Simulation summary

trigonal NbBiCl (space group P3m1, trigonal), isolated sheet, 2 layers by DFT (PBE) (remark: doubtful: the differences between the cells may be largely numerical noise or rounding) → density of states N(E) averaged over approximately EF ± 0.2 eV 0.552 states/eV per atom
orthorhombic ZrVSi2(100) surface (space group Pmn2_1, orthorhombic), 3.7 Å film by DFT (PBE) → density of states N(E) averaged over approximately EF ± 0.2 eV 0.841 states/eV per atom
LaCd, (110) film, about 11 Å thick, with Zn for the outermost Cd by AM05 → density of states N(E) averaged over approximately EF ± 0.2 eV 1.056 states/eV per atom
sudovikovite (PtSe2) by DFT (r2SCAN) → density of states N(E) averaged over approximately EF ± 0.2 eV 0.182 states/eV per atom
tetragonal ZrSnTe(100) surface (space group P4/nmm, tetragonal), 6.2 Å film by DFT (PBEsol) (remark: doubtful) → density of states N(E) averaged over approximately EF ± 0.2 eV 0.918 states/eV per atom
CrB-type CaSi (space group Cmcm, orthorhombic) by DFT (PBEsol) → density of states N(E) averaged over approximately EF ± 0.2 eV 0.463 states/eV per atom
trigonal CuInO2 (space group P3m1, trigonal) by DFT (PBE) → density of states N(E) averaged over approximately EF ± 0.2 eV 0.450 states/eV per atom, mean Fermi speed 1.859 10⁵ m/s
orthorhombic CoFe(100) surface (space group Cmmm, orthorhombic), 5.6 Å film by DFT (PBE) → density of states N(E) averaged over approximately EF ± 0.2 eV 1.142 states/eV per atom, degree of spin polarisation around EF -64.03 %, highest spin moment of any atom 2.812 Bohr magnetons
NiIn4 (space group Ccce), (110) surface, 10.9 Å film by DFT (r2SCAN) → density of states N(E) averaged over approximately EF ± 0.2 eV 0.511 states/eV per atom
NiAs-type SnCu by DFT (PBEsol) → density of states N(E) averaged over approximately EF ± 0.2 eV 0.329 states/eV per atom, mean Fermi speed 11.56 10⁵ m/s
orthorhombic InTaO2S2 (space group Cmmm, orthorhombic) by DFT (PBE) (remark: doubtful) → density of states N(E) averaged over approximately EF ± 0.2 eV 0.169 states/eV per atom
orthorhombic MoP2(010) surface (space group Cmc2_1, orthorhombic), 5.6 Å film by DFT (r2SCAN) → density of states N(E) averaged over approximately EF ± 0.2 eV 0.501 states/eV per atom
α-CeIr2Si2 by DFT (PBEsol) (remark: doubtful) → density of states N(E) averaged over approximately EF ± 0.2 eV 0.969 states/eV per atom
Pd(001) surface, 5.8 Å film by r²SCAN+SOC → density of states N(E) averaged over approximately EF ± 0.2 eV 2.037 states/eV per atom
VO2(R) by DFT (PBEsol) → density of states N(E) averaged over approximately EF ± 0.2 eV 0.502 states/eV per atom, degree of spin polarisation around EF 82.17 %, highest spin moment of any atom 0.794 Bohr magnetons
alpha-TiCl3 (space group R-3) by DFT-LDA → density of states N(E) averaged over approximately EF ± 0.2 eV 0.674 states/eV per atom, degree of spin polarisation around EF 94.52 %, highest spin moment of any atom 0.782 Bohr magnetons
rhombohedral Ga2NAs (space group R3m, rhombohedral) by PBE+D3 → density of states N(E) averaged over approximately EF ± 0.2 eV 0.133 states/eV per atom
CsCl-type NiAl by DFT (PBEsol) → density of states N(E) averaged over approximately EF ± 0.2 eV 0.423 states/eV per atom, mean Fermi speed 7.283 10⁵ m/s
MoCo2B4, slab model of the (001) surface, about 12 Å thick, with Mn for the outermost Co by DFT-LDA → density of states N(E) averaged over approximately EF ± 0.2 eV 0.469 states/eV per atom, degree of spin polarisation around EF 8.68 %, highest spin moment of any atom 0.609 Bohr magnetons
orthorhombic Au2InSn(100) surface (space group Pmn2_1, orthorhombic), 8.1 Å film by DFT (r2SCAN) (remark: doubtful) → density of states N(E) averaged over approximately EF ± 0.2 eV 0.329 states/eV per atom
orthorhombic V2RuCoSi2(100) surface (space group Pmn2_1, orthorhombic), 7.4 Å film by RPBE → density of states N(E) averaged over approximately EF ± 0.2 eV 0.816 states/eV per atom
TiMoRe2 (space group Fm-3m), (110) surface, 11.0 Å film by DFT (PBEsol) → density of states N(E) averaged over approximately EF ± 0.2 eV 0.896 states/eV per atom
CoNiSi4 (space group I41/amd), (110) surface, 5.7 Å film by DFT-LDA → density of states N(E) averaged over approximately EF ± 0.2 eV 0.557 states/eV per atom
trigonal Ta2Nb2CN3(11-20) surface (space group P3m1, trigonal), 7.5 Å film by DFT (PBE) → density of states N(E) averaged over approximately EF ± 0.2 eV 0.564 states/eV per atom